Computed values

LDA gives Mg2Cd2HgSSe4 (Pm) (remark: doubtful: it includes the strain energy of another functional's geometry) an excess enthalpy over a mechanical mixture of R3m Cd4HgSSe4 and R3m Mg4HgSSe4 of 3.594 meV per atom.